First-principles data

r2SCAN+D3(BJ) predicts that N substituting for S (site 2 of 2) in MoSeS (space group P-3m1) (1 in 12) (remark: doubtful) has a net spin magnetic moment per cell of 0.331 μ_B and a highest spin magnetic moment among all atomic sites of 0.072 μ_B.
r2SCAN meta-GGA gives the (11-20) surface plane of Zr<sub>2</sub>N<sub>2</sub>S (space group P6<sub>3</sub>/mmc, No. 194) (film 3.6 angstroms in thickness) an IP of 5.45 eV.
DFT (PBEsol) predicts that the (001) surface plane of Pd (film 9.7 angstroms in thickness) has a density of states within about 0.2 eV of the Fermi energy of 2.090 states/eV per atom.
HSE06@PBE gives Mg2AsI (space group R3m) a theoretical bandgap of 1.52 eV.
r2SCAN meta-GGA predicts that Ba<sub>2</sub>Sr<sub>2</sub>Mg<sub>2</sub>P<sub>3</sub>Cl<sub>3</sub> (space group Cm, No. 8) (remark: doubtful: it includes the strain energy of another functional's geometry) has a Ba<sub>4</sub>Mg<sub>2</sub>P<sub>3</sub>Cl<sub>3</sub>–Sr<sub>4</sub>Mg<sub>2</sub>P<sub>3</sub>Cl<sub>3</sub> mixing energy (C2/m endmembers as reference) of 2.264 meV per atom.
PBE+D3(BJ) gives the (110) surface of SnSeS (space group Imma) (10.8 Å film) an EA of 5.28 eV.
DFT (PBEsol) gives a (100) film of PtSi (approximately 11 Å thick) a work function of 5.00 eV.
PET-MAD-S 1.6 (machine-learned potential) gives Ga<sub>2</sub>AlNP<sub>2</sub> (space group Cm, No. 8) a bulk modulus B<sub>0</sub> of 101 GPa.
MACE-MPA-0 (machine-learned potential) gives PdNiSi<sub>2</sub> (space group P2<sub>1</sub>, No. 4) an average volume per atom of 12.7 Å³/atom.
r2SCAN meta-GGA gives the (11-20) surface of AuAlTe2 (space group P3m1) (6.6 Å film) an IP of 5.29 eV.
DFT (PBEsol) predicts that CdZnSeTe (space group R3m, No. 160) has a theoretical E<sub>g</sub> (direct) of 0.669 eV.
PBE+D3(BJ) predicts that N substituting for O (6-fold site) in RbNaH2O2 (space group Pm) (1 in 12) has a theoretical HOMO-LUMO gap of 0.926 eV.
RPBE gives the (001) surface plane of PtPdGeSi (space group P2<sub>1</sub>/m, No. 11) (film 18.2 angstroms in thickness) a work function of 4.27 eV.
r2SCAN meta-GGA gives substitutional Zn on the In site (ZnIn) in CuPt-ordered In<sub>0.5</sub>Al<sub>0.5</sub>P (1 out of 7) (remark: doubtful: it includes the strain energy of another functional's geometry) a substitution energy of 0.72 eV.
HSEsol gives the (11-20) surface plane of ordered Si<sub>0.5</sub>Ge<sub>0.25</sub>Sn<sub>0.25</sub> (space group P3m1, No. 156) (H-capped slab of thickness 6.2 Å) an IP of 5.50 eV.
r2SCAN meta-GGA predicts that PtCu<sub>2</sub> (space group I4/mmm, No. 139) has a theoretical bandgap of 0.00 eV.
DFT (PBE) predicts that substitutional Sb on the Se site (SbSe) (site 5 of 7) in TiZr<sub>3</sub>SSe<sub>7</sub> (space group P3m1, No. 156) (1 out of 21) has a density of states within about 0.4 eV of the Fermi energy of 0.331 states/eV per atom.
PET-OMat-S+D3(BJ) (machine-learned potential) predicts that the (100) surface plane of alpha-PbO2-type TiO<sub>2</sub> (film 4.6 angstroms in thickness) has a surface energy of 1.46 J m-2. When TiO2 (rutile, P42/mnm) is measured, the mean surface energy is 2.2 J/m² (surface enthalpy).
PBE0@PBE gives the (100) surface plane of SiO<sub>2</sub> (space group P2<sub>1</sub>, No. 4) (film 13.1 angstroms in thickness) an EA of 4.06 eV. Experiment gives SiO2 (amorphous) an electron affinity of 0.9 eV (300 K, approximate).
RPBE predicts that the (110) surface plane of cubic AlN (space group F-43m, No. 216) (film 10.9 angstroms in thickness) has a surface energy of 2.27 J m-2.
DFT (PBEsol) gives the (001) surface of WGe (space group P213) (10.0 Å film) a work function of 4.45 eV.
WC gives a sheet of SnPb<sub>3</sub>S<sub>2</sub>Se<sub>2</sub> (remark: doubtful) an EA of 3.18 eV.
DFT (PBEsol) gives the (100) surface plane of MgGeO<sub>3</sub> (space group C2/m, No. 12) (film 21.3 angstroms in thickness) a surface energy of 0.92 J m-2.
WC predicts that the (100) surface of D023-ZrGa3 (space group I4/mmm) (10.0 Å film) (remark: doubtful: it includes the strain energy of another functional's geometry) has a surface energy of 1.52 J m-2.
vdW-DF-cx gives a neutral O vacancy (site 4 of 5) in B-type Sc2O3 (space group C2/m) (30-atom cell, O-rich) (remark: doubtful: it includes the strain energy of another functional's geometry) a formation energy E<sub>f</sub> of 6.67 eV.
DFT (PBEsol) predicts that Bi substituting for Ge in GeSi2O6 (space group C2) (1 in 4) has a lattice parameter a of 8.943 Å, a unit cell dimension b of 4.888 Å, a unit-cell parameter c of 5.559 Å, a mean dopant-site bond length (CN = 4) of 2.088 Å and a volume change per atom of 3.493 %.
PET-MAD-S 1.6 (machine-learned potential) gives Ge4STe3 (space group Cm) a Hill shear modulus of 21.10 GPa, a polycrystalline Young's modulus (Hill) of 51.53 GPa and a Poisson's ratio ν<sub>H</sub> in the Hill approximation of 0.221.
HSE06@PBE predicts that ordered Hg<sub>0.5</sub>Zn<sub>0.5</sub>S (space group P3m1, No. 156) has a theoretical E<sub>g</sub> (direct) of 1.448 eV.
DFT (PBEsol) predicts that the (10-10) surface of NiAs-type PtSn (space group P63/mmc) (10.7 Å film) has a work function of 4.41 eV.
DFT (PBE) predicts that YbZrSi<sub>2</sub> (space group Amm2, No. 38) has a Hill shear modulus of 62.31 GPa, a polycrystalline Young's modulus (Hill) of 152.3 GPa, a Poisson's ratio ν<sub>H</sub> in the Hill approximation of 0.222, a polycrystalline longitudinal sound velocity of 5.108 km/s, a transverse acoustic velocity v<sub>T</sub> in polycrystalline form of 3.053 km/s and a Debye temperature derived from elastic moduli of 371.2 K.
MS2 predicts that Ga<sub>5</sub>N<sub>2</sub>Sb<sub>2</sub>As (space group C2, No. 5) (remark: doubtful: it includes the strain energy of another functional's geometry) has a Ga<sub>5</sub>N<sub>2</sub>As<sub>3</sub>–Ga<sub>5</sub>N<sub>2</sub>Sb<sub>3</sub> mixing energy (C2 endmembers as reference) of 16.88 meV per atom.
PBE+D3(BJ) gives a sheet of GeP (space group C2/m, No. 12) (2 layers thick) an IP of 4.95 eV.